[DD-r2SCAN] α-Al2O3, Ta_{Al} defect, μ_tot(q = +1) = 1 μB, μ_tot(q = 0) = 2 μB (remark: such values missed their lab check): emission width at 0 K (electron capture at charge +1) = 0.75 eV, emission width at 0 K (hole capture at charge 0) = 0.72 eV
[hybrid DFT (HSE06)] cubic Y2O3 (Ia-3, #206), Bi_{Y} defect, Y site with 6 O ligands, mean bond length 2.28 Å, net spin moment 1 μB when the charge is +1 and 0 μB when it is 0 (remark: one charge is never the lowest (negative U); such values missed their lab check): emission width at 0 K (electron capture at charge +1) = 0.62 eV
[DD-r2SCAN] diamond cubic Si, (Te_{Si} + C_{Si}) complex, μ_tot(q = +1) = 1 μB, μ_tot(q = 0) = 0 μB (remark: such values missed their lab check): emission width at 0 K (electron capture at charge +1) = 0.15 eV, emission width at 0 K (hole capture at charge 0) = 0.15 eV
[hybrid DFT (HSE06)] monoclinic HfO2 (P21/c, #14), (N_{i} + Ti_{Hf}) complex, net spin moment: 0 μB for charge -1, 1 μB for charge -2, metastable defect configuration for charge -1 (remark: one charge is never the lowest (negative U); the host also self-traps holes; such values missed their lab check): emission width at 0 K (hole capture at charge -2) = 0.53 eV
[HISS] ordered Hf0.5Zr0.5O2 (Pc, #7), Au_{Hf} defect, μ_tot(q = -2) = 1 μB, μ_tot(q = -3) = 0 μB (remark: it has rearranged away from the named sites; one vibration describes it poorly; the host also self-traps holes; such values missed their lab check): emission width at 0 K (hole capture at charge -3) = 0.40 eV
[DFT (r2SCAN)] sphalerite-type CdTe, Au_{Cd} defect, μ_tot(q = 0) = 1 μB, μ_tot(q = -1) = 0 μB (remark: such values missed their lab check): emission width at 0 K (electron capture at charge 0) = 0.09 eV, emission width at 0 K (hole capture at charge -1) = 0.08 eV
[DFT (r2SCAN)] beta-Si3N4 (P63/m, #176), (O_{N} + B_{Si}) complex, at the N site with 3 Si neighbors (average distance 1.74 Å), spin moment 1 μB in the -1 charge state and 0 μB in the -2 charge state, with the -2 charge state in a metastable structure (remark: one charge is never the lowest (negative U); the pair isn't bound at some charges; such values missed their lab check): emission width at 0 K (hole capture at charge -2) = 0.82 eV
[hybrid DFT (HSE06)] ZnGaInO4 (P2/m, #10), (O_{i} + Hf_{In}) complex, cations ordered, In site, first shell of 6 O with mean distance 2.19 Å, m_tot = 1 μB at q = 0 and 0 μB at q = -1 (remark: one charge is never the lowest (negative U); such values missed their lab check): emission width at 0 K (hole capture at charge -1) = 0.47 eV
[DD-r2SCAN] wurtzite GaN (P63mc, #186), (Mn_{Ga} + Ca_{Ga}) complex, μ_tot(q = 0) = 3 μB, μ_tot(q = -1) = 4 μB (remark: such values missed their lab check): emission width at 0 K (electron capture at charge 0) = 0.52 eV, emission width at 0 K (hole capture at charge -1) = 0.42 eV
[HISS] hexagonal La2O3 (P-3m1), Sn on La's site, net spin 0 μB at charge +1 and 1 μB at charge 0, in a metastable form at charge +1 (remark: one charge is never the lowest (negative U); such values missed their lab check): emission width at 0 K (electron capture at charge +1) = 0.54 eV
[hybrid DFT (HSE06)] diamond (C), (Vac_{C} + O_{C}) complex, μ_tot(q = +1) = 1 μB, μ_tot(q = 0) = 2 μB (remark: may be a broken-symmetry spin state; such values missed their lab check): emission width at 0 K (electron capture at charge +1) = 0.21 eV, emission width at 0 K (hole capture at charge 0) = 0.24 eV
[HISS] 4H-SiC, (O_{i} + H_{i}) complex, net spin moment: 1 μB for charge 0, 0 μB for charge -1, metastable defect configuration for charge -1 (remark: one charge is never the lowest (negative U); such values missed their lab check): emission width at 0 K (hole capture at charge -1) = 0.45 eV